According to r²SCAN, Cr2Rh2N [R-3m, no. 166] has a rigidity modulus of 133 GPa, a Young's modulus of 330 GPa, a ν of 0.24, a theoretical density of 9.34 g/cm^3, a K of 212 GPa and a universal anisotropic index of 0.26. At the r²SCAN+U level, Na2Li3CoO4 [Pnnm] shows a DOS effective mass md* of the conduction band of 27 m_0, a conduction-band effective DOS at room temperature of 3.6e+21 per cm³, an energy distance to the next-lowest conduction band with the same spin orientation of 0.00 eV, an effective mass (holes) of 20 m_0, a hole DOS effective mass of 21 m_0 and an effective density of states in the valence band at room temperature of 2.4e+21 per cm³. According to r²SCAN, Y2NiAl4Ge2 [I4/mmm, no. 139] has a size of the Ge NMR quadrupolar coupling CQ of 11.4 MHz and a highest-frequency Ge NQR line of 1.90 MHz. According to HSE06, Rb2(O2)Br2 [P-3m1, no. 164] has a calculated band-gap energy of 3.2 eV. At the r²SCAN level, V2IrB2 [Pnnm, no. 58] shows an unscreened free-carrier plasma energy ħω_p of 3.44 eV, a lowest principal unscreened plasma frequency of 2.73 eV, a negative of the ratio of the real to the imaginary part of the permittivity at 633 nm of 0.04, a solar absorptivity of the opaque material of 38 %, a T_vis of a 10 nm film of 19 % and a width of the photon-energy range with hyperbolic dispersion of 0.00 eV. According to r²SCAN, ZrVRh6 [P4/mmm] has an unscreened free-carrier plasma energy ħω_p of 5.56 eV, a lowest principal unscreened plasma frequency of 5.20 eV, a lowest plasmon energy of 9.74 eV, a negative of the ratio of the real to the imaginary part of the permittivity at 633 nm of 0.38, a solar absorptivity of the opaque material of 32 % and a T_vis of a 10 nm film of 11 %. At the r²SCAN level, Sc2(SeO3)2(SeO4) [P2_1/c, no. 14] shows an elastic tensor component C46 of -4.3 GPa. According to r²SCAN, the 193Ir nuclear gamma resonance (NGR) spectrum of Ca2CuIrN2 [Pmmm, no. 47] has an iridium isomer shift referenced to metallic iridium of 1.96 mm/s. At the r²SCAN+rVV10 level, NaPdH2F8 [P-1, no. 2] shows an electron effective mass of 7.90 m_0. According to r²SCAN, Pd2Pt5Sn [Pbam] has a Pd 4d projected DOS at the Fermi level (states/eV per Pd atom) of 0.72, a Pt 5d projected DOS at the Fermi level (states/eV per Pt atom) of 0.85, a Sn 5s projected DOS at the Fermi level (states/eV per Sn atom) of 0.062 and a Sn 5p projected DOS at the Fermi level (states/eV per Sn atom) of 0.14. According to r²SCAN, CrRu3Al2 [Cmmm] has a bulk modulus of 229 GPa. At the r²SCAN+rVV10 level, Rb2Pb3I8 [C2/m, no. 12] shows an average partial charge on rubidium by Bader partitioning of 0.84 e, an average partial charge on lead by Bader partitioning of 1.02 e and an average partial charge on iodine by Bader partitioning of -0.59 e. According to r²SCAN, Cs2Pb(TeO3)2 [R-3m, no. 166] has an atomic volume of 22 Å3/atom. According to r²SCAN+U, CoFeSb4O12 [Cmmm] has an effective electron mass in the c direction of 0.26 m_0, a me* along a of 0.30 m_0 and an electron effective mass along the b axis of 0.31 m_0. At the r²SCAN level, Cs2KBO3 [C2, no. 5] shows a splitting of the top two valence bands of 0.00 eV. According to r²SCAN, Sc2Pd9Ag [P4/mmm, no. 123] has a principal EFG component Vzz at the Sc site of -0.32 ×10²¹ V/m², an asymmetry parameter η of the Sc EFG tensor of 0.00, a size of the Sc NMR quadrupolar coupling CQ of 1.69 MHz and a highest-frequency Sc NQR line of 0.362 MHz. According to r²SCAN+SOC, K2B6H6 [Fm-3m, no. 225] has a valence-band spin-splitting energy of 0.00 meV, a VB spin-splitting coefficient α of 0.00 eV Å, a spin-splitting energy ΔE (CB) of 0.00 meV and a CB spin-splitting coefficient α of 0.00 eV Å. At the r²SCAN+rVV10 level, CaFe(NO)(CN)5·4H2O [P-1] shows an effective density of states in the valence band at room temperature of 1.5e+21 per cm³ and a splitting of the top two valence bands of 0.00 eV. At the r²SCAN level, Pr(SO4)Cl [P2_1/c, no. 14] shows an elastic tensor component C46 of -4.9 GPa. According to r²SCAN, SrAu3In3 [Pmmn] has a free-carrier plasma frequency of 4.67 eV, a root-mean-square Fermi velocity of 7.77 ×10⁵ m/s, a ρ0 × λ of 18.7 ×10⁻¹⁶ Ω m², a minimum unscreened plasma frequency of 4.14 eV, a largest intraband plasma frequency of 5.36 eV and a ρ0λ along the best axis of 14.2 ×10⁻¹⁶ Ω m². At the r²SCAN+SOC level, TlAl3(BO3)4 [R32, no. 155] shows a valence-band spin-splitting energy of 8 meV and a spin-splitting energy ΔE (CB) of 0.00 meV. At the r²SCAN+U level, CuPdO3 [P-1, no. 2] shows a formation energy relative to the convex hull of 25 meV per atom and a theoretical density of 6.87 g/cm^3. According to r²SCAN+rVV10, Sn3AsTeSe [P2_1/m, no. 11] has an electron occupation of the 5s subshell per tin atom of 1.8, a centroid of the occupied Sn 5s PDOS (EF = 0) of -6.38 eV, an electron occupation of the 5p subshell per tin atom of 1.9, an electron occupation of the 4s subshell per arsenic atom of 1.7, a centroid of the occupied As 4s PDOS (EF = 0) of -10.86 eV and an electron occupation of the 4p subshell per arsenic atom of 3.6. At the r²SCAN+rVV10 shifted to the HSE06 gap level, C18H20Cl6N2O2Pt [P-1, no. 2] shows a long-wavelength limit of the optical refractive index n∞ of 1.90, a high-frequency dielectric constant ε∞ of 3.62, a n(589 nm) of 1.98, a double refraction at long wavelengths of 0.347, a 589 nm birefringence of 0.404 and a νd of 15.